{"compound": "TaW2MoTe8", "space_group": "#25", "method": "optB88-vdW", "D(E) averaged from about 0.4 eV below to about 0.4 eV above EF [states/eV per atom]": 0.412}
{"compound": "PtSSe", "space_group": "#8", "method": "rev-vdW-DF2", "D(E) averaged from about 0.4 eV below to about 0.4 eV above EF [states/eV per atom]": 0.150}
{"compound": "W2MoVS8", "space_group": "#25", "system": "+2% uniaxial deformation along [001], cell otherwise fixed", "method": "PBE+D3(BJ)", "D(E) averaged from about 0.4 eV below to about 0.4 eV above EF [states/eV per atom]": 0.240, "E_strain [meV/atom]": 4.458, "uniaxial normal stress (compression negative) [GPa]": 4.374}
{"compound": "IrGa3", "space_group": "#136", "method": "PBEsol", "D(E) averaged from about 0.4 eV below to about 0.4 eV above EF [states/eV per atom]": 0.204}
{"compound": "RuPtNi2Al8", "space_group": "C2", "system": "+1.12% shear strain between [010] and [100]", "method": "PBE", "D(E) averaged from about 0.4 eV below to about 0.4 eV above EF [states/eV per atom]": 0.453, "E_strain [meV/atom]": 0.308, "shearing stress [GPa]": 0.583}
{"compound": "MnPd", "space_group": "#221", "method": "LDA", "D(E) averaged from about 0.4 eV below to about 0.4 eV above EF [states/eV per atom]": 0.657, "largest atomic spin magnetic moment [Bohr magnetons]": 3.504, "measured": "MnPd (CuAuI type, P4/mmm): ordered moment 4.4 μB (for Mn, 298 K, neutron diffraction)"}
{"compound": "MnNi3Al2", "space_group": "#139", "system": "I4/mmm configuration, 56% heteroatomic pairs", "method": "LAK", "D(E) averaged from about 0.4 eV below to about 0.4 eV above EF [states/eV per atom]": 0.501, "spin polarization near the Fermi level [%]": -34.06, "largest atomic spin magnetic moment [Bohr magnetons]": 3.784}
{"compound": "molybdenum phosphide", "space_group": "#194", "method": "rev-vdW-DF2", "D(E) averaged from about 0.4 eV below to about 0.4 eV above EF [states/eV per atom]": 0.440}
{"compound": "HfZrV2O8", "space_group": "#89", "method": "PBE", "D(E) averaged from about 0.4 eV below to about 0.4 eV above EF [states/eV per atom]": 0.221, "spin polarization near the Fermi level [%]": 98.36, "largest atomic spin magnetic moment [Bohr magnetons]": 1.054}
{"compound": "Ti6AlSiC4", "space_group": "#187", "method": "TPSS", "D(E) averaged from about 0.4 eV below to about 0.4 eV above EF [states/eV per atom]": 0.320}
{"compound": "Hf2WMo3N6", "space_group": "#156", "system": "-2.25% (0001) biaxial strain", "method": "SCAN", "D(E) averaged from about 0.4 eV below to about 0.4 eV above EF [states/eV per atom]": 0.319}
{"compound": "Re4SSe5Te2", "space_group": "#6", "method": "r2SCAN+rVV10", "D(E) averaged from about 0.4 eV below to about 0.4 eV above EF [states/eV per atom]": 0.267}
{"compound": "WRe3O12", "space_group": "#25", "system": "+1.6% uniaxial deformation along [100], cell otherwise fixed", "method": "rVV10", "remark": "doubtful", "D(E) averaged from about 0.4 eV below to about 0.4 eV above EF [states/eV per atom]": 0.347, "E_strain [meV/atom]": 2.793}
{"compound": "IrRu", "space_group": "P4/mmm", "system": "on the lattice of IrMn", "method": "LDA", "D(E) averaged from about 0.4 eV below to about 0.4 eV above EF [states/eV per atom]": 0.826}
{"compound": "Sc3Co2Ge3", "space_group": "#63", "system": "-1% (001) biaxial strain", "method": "optB86b-vdW", "D(E) averaged from about 0.4 eV below to about 0.4 eV above EF [states/eV per atom]": 0.668}
{"compound": "K2CoSe2", "space_group": "#72", "system": "↑↓↑↓ spin stacking of (010) planes", "method": "PBEsol", "D(E) averaged from about 0.4 eV below to about 0.4 eV above EF [states/eV per atom]": 0.629, "largest atomic spin magnetic moment [Bohr magnetons]": 2.123, "E − E(FM start) [meV per Co atom]": -8.92}
{"compound": "Si6C", "space_group": "R3m", "system": "-2.25% uniaxial strain along [11-20], other dimensions held", "method": "PBE", "D(E) averaged from about 0.4 eV below to about 0.4 eV above EF [states/eV per atom]": 0.105}
{"compound": "TaNbN2", "space_group": "#156", "system": "at 10 gigapascals", "method": "r2SCAN+rVV10", "D(E) averaged from about 0.4 eV below to about 0.4 eV above EF [states/eV per atom]": 0.261}
{"compound": "beta-BiPd", "method": "WC", "D(E) averaged from about 0.4 eV below to about 0.4 eV above EF [states/eV per atom]": 0.473}
{"compound": "Cr3Te4", "space_group": "C2/m", "system": "no spin", "method": "PBEsol", "D(E) averaged from about 0.4 eV below to about 0.4 eV above EF [states/eV per atom]": 1.044, "energy relative to the FM-initialized state [meV per Cr atom]": 336.1}
{"compound": "FeNi2O4", "space_group": "#227", "system": "(001) biaxial strain, ε∥ = +1.6%, ε⊥ = 0", "method": "PBE", "remark": "doubtful", "D(E) averaged from about 0.4 eV below to about 0.4 eV above EF [states/eV per atom]": 0.854, "E_strain [meV/atom]": 6.186, "average in-plane normal stress (+ tensile, − compressive) [GPa]": 6.519}
{"compound": "Ni4GeS8", "space_group": "#216", "method": "r2SCAN", "D(E) averaged from about 0.4 eV below to about 0.4 eV above EF [states/eV per atom]": 0.636}
{"compound": "Hf2TiC3", "space_group": "P2/m", "method": "SCAN", "D(E) averaged from about 0.4 eV below to about 0.4 eV above EF [states/eV per atom]": 0.128}
{"compound": "In3Al3N4P2", "space_group": "#156", "system": "at 6 gigapascals", "method": "PBE", "D(E) averaged from about 0.4 eV below to about 0.4 eV above EF [states/eV per atom]": 0.094}
{"compound": "HfZrMo2N4", "space_group": "#5", "method": "PBE", "D(E) averaged from about 0.4 eV below to about 0.4 eV above EF [states/eV per atom]": 0.366}
{"compound": "TiCr2NbO8", "space_group": "Cmmm", "method": "PBEsol", "D(E) averaged from about 0.4 eV below to about 0.4 eV above EF [states/eV per atom]": 0.274, "spin polarization near the Fermi level [%]": 98.45, "largest atomic spin magnetic moment [Bohr magnetons]": 1.968}
{"compound": "ZrCo6Ge3Si3", "space_group": "#187", "system": "+2.4% (0001) biaxial strain", "method": "LDA", "remark": "doubtful: the average over energy may be far from the value at the Fermi level itself, and can even change the other way", "D(E) averaged from about 0.4 eV below to about 0.4 eV above EF [states/eV per atom]": 0.713}
{"compound": "ZrTi2NbSi8", "space_group": "#25", "method": "WC", "D(E) averaged from about 0.4 eV below to about 0.4 eV above EF [states/eV per atom]": 0.362}
{"compound": "SbB7P8", "space_group": "P-6m2", "method": "PBE+D3(BJ)", "D(E) averaged from about 0.4 eV below to about 0.4 eV above EF [states/eV per atom]": 0.199}
{"compound": "CdI2-type iron(II) bromide", "method": "LDA", "D(E) averaged from about 0.4 eV below to about 0.4 eV above EF [states/eV per atom]": 1.023, "largest atomic spin magnetic moment [Bohr magnetons]": 3.430, "measured": "ordered moment 4.4 μB (CdI2 type, for Fe, extrapolated to 0 K)"}
{"compound": "Pt8Bi2Te", "space_group": "#123", "method": "PBE", "D(E) averaged from about 0.4 eV below to about 0.4 eV above EF [states/eV per atom]": 0.423}
{"compound": "Ta2WReS8", "space_group": "#25", "system": "+2% (010) biaxial strain", "method": "LDA", "D(E) averaged from about 0.4 eV below to about 0.4 eV above EF [states/eV per atom]": 0.217}